aqueous conversion of [Hg(C2H3O2)2(H2O)2] (distorted seesaw, singlet, ligand bound by 2 carboxyl O) to [Hg(C2H3O2)2(H2O)] (T-shaped, singlet, ligand bound by 2 carboxyl O), balanced by liquid water; ligand, in any protonation state: acetate
functional: ωB97M-V/SMD//B3LYP-D4 with no outer waters
remark: not checked against measurements
standard Gibbs energy change at 25 °C: -8.2 kJ mol⁻¹